Relaxed structures from a DFT study of the reaction O-H* + InMe3 → O-InMe2* + CH4 (first ligand exchange) on α-quartz SiO2(0001) with 9.7 geminal silanols per nm²

They can include metastable forms and reference structures, such as a clean host or a free molecule. Learned potentials proposed many of the starting structures, and made any amorphous part.

A slab (C2H33InO84Si35), relaxed in r2SCAN+rVV10 with the first 56 atoms held:
155
Lattice="12.8783 0 0 -6.4392 11.153 0 0 0 27.5" pbc="T T F"
O 4.898 0.035 6
H 0.004 0.703 6.009
O 0.299 1.628 6
H 8.283 2.296 6.009
O 8.578 3.221 6
H 3.683 3.89 6.009
O 3.978 4.815 6
H -0.916 5.483 6.009
O -0.621 6.408 6
H 7.363 7.076 6.009
O 7.658 8.001 6
H 2.764 8.669 6.009
O 3.058 9.595 6
H -1.836 10.263 6.009
H 6.634 0.006 6.192
H 2.035 1.599 6.192
H 10.314 3.192 6.192
H 5.714 4.786 6.192
H 1.115 6.379 6.192
H -3.484 7.972 6.192
H 4.794 9.565 6.192
O 7.541 0.274 6.441
O 2.942 1.867 6.441
O -1.658 3.46 6.441
O 6.621 5.053 6.441
O 2.022 6.647 6.441
O -2.578 8.24 6.441
O 5.701 9.833 6.441
Si 4.106 0.968 7.098
Si -0.493 2.562 7.098
Si 7.786 4.155 7.098
Si 3.187 5.748 7.098
Si -1.413 7.341 7.098
Si 6.866 8.935 7.098
Si 2.267 10.528 7.098
O 9.677 0.513 7.697
O 5.077 2.107 7.697
O 0.478 3.7 7.697
O 8.757 5.293 7.697
O 4.157 6.887 7.697
O -0.442 8.48 7.697
O -5.042 10.073 7.697
O -0.869 1.538 8.291
O 7.41 3.131 8.291
O 2.81 4.724 8.291
O -1.789 6.317 8.291
O 6.49 7.911 8.291
O 1.891 9.504 8.291
O -2.709 11.097 8.291
Si 10.744 0.739 8.89
Si 6.144 2.333 8.89
Si 1.545 3.926 8.89
Si -3.054 5.519 8.89
Si 5.225 7.113 8.89
Si 0.625 8.706 8.89
Si -3.974 10.299 8.89
O 6.62 0.916 9.491
O 2.012 2.501 9.477
O 10.273 4.095 9.494
O 5.696 5.692 9.481
O 1.1 7.289 9.494
O -3.488 8.882 9.48
O 4.771 10.465 9.468
O 10.07 1.57 10.102
O 5.463 3.17 10.092
O 0.886 4.765 10.104
O 9.146 6.357 10.092
O 4.55 7.946 10.099
O -0.051 9.539 10.095
O -4.66 11.131 10.091
Si 1.74 1.473 10.691
Si 10.019 3.063 10.71
Si 5.435 4.664 10.7
Si 0.857 6.259 10.716
Si -3.765 7.851 10.692
Si 4.511 9.445 10.692
Si -0.088 11.031 10.699
O 4.89 0.072 11.363
O 0.292 1.685 11.373
O 8.575 3.241 11.416
O 3.998 4.88 11.401
O -0.595 6.454 11.403
O 7.661 8.073 11.359
O 3.062 9.653 11.375
O 7.488 0.109 11.826
O 2.888 1.71 11.806
O -1.703 3.317 11.813
O 6.593 4.899 11.802
O 2.01 6.507 11.825
O -2.618 8.075 11.81
O 5.664 9.711 11.791
Si 4.184 1.022 12.46
Si -0.408 2.635 12.478
Si 7.861 4.206 12.503
Si 3.308 5.836 12.514
Si -1.328 7.396 12.492
Si 6.961 9.031 12.46
Si 2.354 10.585 12.49
O 5.269 2.118 12.941
O -4.835 10.131 12.941
O 9.861 0.526 13
O 0.672 3.724 12.977
O 8.944 5.285 13.003
O 4.382 6.912 13.038
O -0.269 8.501 13
O 3.75 0.223 13.797
O -0.862 1.82 13.798
O 7.365 3.407 13.826
O 2.825 4.995 13.811
O -1.793 6.579 13.808
O 6.523 8.232 13.782
O 1.906 9.745 13.798
Si 6.171 2.41 14.249
Si 10.775 0.903 14.287
Si 1.578 4.082 14.273
Si -3.056 5.692 14.303
Si 5.319 7.282 14.33
Si 0.652 8.847 14.286
Si -3.95 10.466 14.258
O 6.967 1.173 14.916
O 2.332 2.819 14.966
O 1.381 7.596 15.004
O -3.227 9.213 14.977
O 5.088 10.823 15.012
H 6.557 0.312 15.149
H 1.916 1.948 15.141
O -2.323 4.465 15.065
O 6.038 6.086 15.087
H -3.643 8.341 15.145
H 4.176 2.996 15.165
H 10.155 3.59 15.23
H 7.895 6.444 15.187
H 0.972 6.728 15.191
H 3.416 8.045 15.247
H 4.706 9.931 15.168
H 0.604 0.019 15.253
O 1.559 0.216 15.258
H 8.89 1.587 15.261
O 9.839 1.803 15.285
O 5.139 3.103 15.339
H -0.314 4.759 15.28
O 0.642 4.947 15.297
O 8.864 6.613 15.253
O 4.367 8.233 15.29
H -1.22 9.572 15.28
O -0.264 9.755 15.298
H 7.88 3.472 16.762
In 5.571 4.883 16.757
H 3.153 6.114 16.806
H 2.944 4.401 17.209
C 7.501 4.244 17.434
H 8.196 5.083 17.422
C 3.562 5.282 17.378
H 7.457 3.831 18.441
H 3.523 5.534 18.437

A slab (C2H33InO84Si35), relaxed in r2SCAN+rVV10 with the first 56 atoms held:
155
Lattice="12.8783 0 0 -6.4392 11.153 0 0 0 27.5" pbc="T T F"
O 4.898 0.035 6
H 0.004 0.703 6.009
O 0.299 1.628 6
H 8.283 2.296 6.009
O 8.578 3.222 6
H 3.683 3.89 6.009
O 3.978 4.815 6
H -0.916 5.483 6.009
O -0.621 6.408 6
H 7.363 7.076 6.009
O 7.658 8.001 6
H 2.764 8.669 6.009
O 3.058 9.595 6
H -1.836 10.263 6.009
H 6.634 0.006 6.192
H 2.035 1.599 6.192
H 10.314 3.192 6.192
H 5.714 4.786 6.192
H 1.115 6.379 6.192
H -3.484 7.972 6.192
H 4.794 9.565 6.192
O 7.541 0.274 6.441
O 2.942 1.867 6.441
O -1.658 3.46 6.441
O 6.621 5.054 6.441
O 2.022 6.647 6.441
O -2.578 8.24 6.441
O 5.701 9.833 6.441
Si 4.106 0.968 7.098
Si -0.493 2.562 7.098
Si 7.786 4.155 7.098
Si 3.186 5.748 7.098
Si -1.413 7.342 7.098
Si 6.866 8.935 7.098
Si 2.267 10.528 7.098
O 9.677 0.514 7.697
O 5.077 2.107 7.697
O 0.478 3.7 7.697
O 8.757 5.293 7.697
O 4.157 6.887 7.697
O -0.442 8.48 7.697
O -5.042 10.073 7.697
O -0.869 1.538 8.291
O 7.41 3.131 8.291
O 2.81 4.724 8.291
O -1.789 6.317 8.291
O 6.49 7.911 8.291
O 1.891 9.504 8.291
O -2.709 11.097 8.291
Si 10.744 0.739 8.89
Si 6.144 2.333 8.89
Si 1.545 3.926 8.89
Si -3.054 5.519 8.89
Si 5.224 7.113 8.89
Si 0.625 8.706 8.89
Si -3.974 10.299 8.89
O 6.599 0.91 9.492
O 2.02 2.513 9.501
O 10.291 4.094 9.477
O 5.693 5.692 9.485
O 1.096 7.285 9.481
O -3.501 8.882 9.494
O 4.801 10.471 9.463
O 10.069 1.568 10.098
O 5.464 3.167 10.095
O 0.859 4.768 10.091
O 9.162 6.356 10.103
O 4.54 7.945 10.09
O -0.054 9.538 10.098
O -4.654 11.138 10.093
Si 1.751 1.474 10.709
Si 10.026 3.065 10.694
Si 5.423 4.66 10.697
Si 0.828 6.262 10.702
Si -3.757 7.849 10.71
Si 4.504 9.445 10.673
Si -0.101 11.03 10.708
O 3.045 9.682 11.31
O 4.888 0.066 11.4
O 0.3 1.682 11.391
O 8.57 3.267 11.365
O 3.973 4.86 11.381
O -0.609 6.492 11.403
O 7.659 8.039 11.378
O 7.482 0.127 11.822
O 2.892 1.693 11.836
O -1.708 3.314 11.808
O 6.569 4.897 11.812
O 1.982 6.497 11.808
O -2.621 8.101 11.835
O 5.636 9.664 11.807
Si 4.181 1.001 12.514
Si -0.413 2.637 12.485
Si 7.864 4.208 12.473
Si 3.27 5.813 12.483
Si -1.31 7.44 12.515
Si 6.928 8.979 12.469
Si 2.36 10.599 12.452
O 9.87 0.551 12.941
O 5.253 2.084 13.033
O 0.655 3.734 12.987
O 8.939 5.305 12.965
O 4.348 6.902 12.981
O -4.882 10.081 12.966
O -0.257 8.526 13.052
O 1.97 9.734 13.747
O 3.696 0.172 13.823
O -0.879 1.827 13.805
O 7.415 3.387 13.788
O 2.814 4.998 13.803
O -1.799 6.594 13.809
O 6.488 8.175 13.801
Si 10.741 0.912 14.259
Si 6.192 2.458 14.303
Si 1.561 4.096 14.285
Si -3.058 5.692 14.266
Si 5.237 7.266 14.285
Si 0.68 8.931 14.336
Si -4.041 10.484 14.278
O 6.947 1.231 15.022
O 2.294 2.844 15.003
O -2.359 4.456 15.038
O 5.992 6.022 14.999
O 1.415 7.649 15.029
O 5.046 10.815 14.976
H 6.616 0.29 15.148
H -3.777 8.29 15.113
O -3.421 9.217 15.115
H 0.502 0.053 15.225
O 1.458 0.256 15.237
H 8.843 1.588 15.247
H 1.858 1.987 15.177
H 10.119 3.574 15.178
H 5.598 5.145 15.18
H 7.906 6.397 15.208
O 8.856 6.627 15.214
H 0.995 6.786 15.195
H 4.636 9.946 15.159
O 9.798 1.797 15.257
H 4.324 3.179 15.313
O 5.277 3.377 15.308
H -0.319 4.794 15.289
O 0.633 4.992 15.29
H 3.348 7.974 15.265
O 4.308 8.157 15.289
O -0.137 9.879 15.326
H -1.115 6.878 16.449
In -1.69 9.504 16.716
H 4.938 1.036 16.959
H 3.226 0.572 17.108
C -1.509 7.45 17.288
C 4.245 0.317 17.396
H -2.476 7.038 17.572
H -0.819 7.355 18.126
H 4.32 0.376 18.481

A slab (C2H33InO84Si35), relaxed in r2SCAN+rVV10 with the first 56 atoms held:
155
Lattice="12.8783 0 0 -6.4392 11.153 0 0 0 27.5" pbc="T T F"
O 4.898 0.035 6
H 0.004 0.703 6.009
O 0.299 1.628 6
H 8.283 2.296 6.009
O 8.578 3.221 6
H 3.683 3.89 6.009
O 3.978 4.815 6
H -0.916 5.483 6.009
O -0.621 6.408 6
H 7.363 7.076 6.009
O 7.658 8.001 6
H 2.764 8.669 6.009
O 3.058 9.595 6
H -1.836 10.263 6.009
H 6.634 0.006 6.192
H 2.035 1.599 6.192
H 10.314 3.192 6.192
H 5.714 4.786 6.192
H 1.115 6.379 6.192
H -3.484 7.972 6.192
H 4.794 9.565 6.192
O 7.541 0.274 6.441
O 2.942 1.867 6.441
O -1.658 3.46 6.441
O 6.621 5.053 6.441
O 2.022 6.647 6.441
O -2.578 8.24 6.441
O 5.701 9.833 6.441
Si 4.106 0.968 7.098
Si -0.493 2.562 7.098
Si 7.786 4.155 7.098
Si 3.187 5.748 7.098
Si -1.413 7.341 7.098
Si 6.866 8.935 7.098
Si 2.267 10.528 7.098
O 9.677 0.513 7.697
O 5.077 2.107 7.697
O 0.478 3.7 7.697
O 8.757 5.293 7.697
O 4.157 6.887 7.697
O -0.442 8.48 7.697
O -5.042 10.073 7.697
O -0.869 1.538 8.291
O 7.41 3.131 8.291
O 2.81 4.724 8.291
O -1.789 6.317 8.291
O 6.49 7.911 8.291
O 1.891 9.504 8.291
O -2.709 11.097 8.291
Si 10.744 0.739 8.89
Si 6.144 2.333 8.89
Si 1.545 3.926 8.89
Si -3.054 5.519 8.89
Si 5.225 7.113 8.89
Si 0.625 8.706 8.89
Si -3.974 10.299 8.89
O 6.616 0.913 9.481
O 2.018 2.51 9.494
O 10.32 4.098 9.463
O 5.683 5.691 9.491
O 1.1 7.293 9.5
O -3.506 8.874 9.478
O 4.773 10.472 9.485
O 10.058 1.571 10.089
O 5.465 3.165 10.097
O 0.865 4.765 10.093
O 9.149 6.348 10.098
O 4.543 7.945 10.094
O -0.061 9.547 10.091
O -4.637 11.137 10.102
Si 1.76 1.477 10.71
Si 10.021 3.072 10.671
Si 5.419 4.658 10.707
Si 0.83 6.254 10.709
Si -3.774 7.846 10.694
Si 4.501 9.439 10.697
Si -0.093 11.041 10.701
O 8.561 3.309 11.306
O 4.909 0.12 11.4
O 0.297 1.668 11.377
O 3.967 4.85 11.393
O -0.621 6.463 11.389
O 7.648 8.047 11.362
O 3.051 9.64 11.379
O 7.499 0.123 11.81
O 2.896 1.727 11.836
O -1.728 3.29 11.808
O 6.559 4.906 11.824
O 1.971 6.475 11.836
O -2.63 8.092 11.81
O 5.645 9.675 11.814
Si 4.207 1.065 12.514
Si -0.435 2.606 12.47
Si 7.877 4.222 12.451
Si 3.26 5.78 12.51
Si -1.335 7.414 12.486
Si 6.941 8.986 12.472
Si 2.348 10.591 12.483
O 8.948 5.327 12.943
O 9.865 0.526 12.983
O 0.629 3.711 12.968
O 4.33 6.86 13.038
O -0.267 8.512 12.99
O -4.864 10.084 12.964
O 5.259 2.15 13.054
O 7.489 3.353 13.744
O 3.72 0.214 13.805
O -0.872 1.799 13.8
O 2.775 4.942 13.813
O -1.799 6.6 13.804
O 6.496 8.162 13.786
O 1.893 9.775 13.802
Si 10.755 0.891 14.286
Si 6.196 2.557 14.336
Si 1.479 4.105 14.277
Si -3.058 5.688 14.26
Si 5.27 7.239 14.307
Si 0.641 8.872 14.286
Si -3.978 10.466 14.264
O 6.925 1.275 15.036
O -2.317 4.438 14.98
O 6.019 6.015 15.036
O 1.379 7.621 15
O -3.28 9.229 15.034
O 5.071 10.802 15.003
H 1.743 1.907 15.106
O 2.1 2.834 15.105
H 0.552 0.02 15.216
O 1.501 0.249 15.217
H 6.505 0.413 15.202
H 10.152 3.569 15.16
H -0.405 4.832 15.241
O 0.551 5.031 15.248
H 5.69 5.074 15.157
H 7.923 6.369 15.248
H 0.945 6.765 15.187
H -3.679 8.346 15.173
H 4.681 9.921 15.179
H 8.867 1.6 15.266
O 9.826 1.784 15.289
O 5.382 3.51 15.322
O 8.878 6.576 15.256
H 3.402 7.981 15.302
O 4.356 8.17 15.302
H -1.237 9.567 15.293
O -0.285 9.765 15.295
H 4.285 0.494 16.401
H 3.144 5.723 16.432
In 3.824 3.13 16.707
C 4.056 1.085 17.286
C 3.294 5.108 17.319
H 3.15 0.694 17.746
H 2.382 5.117 17.912
H 4.107 5.541 17.901
H 4.885 0.994 17.987
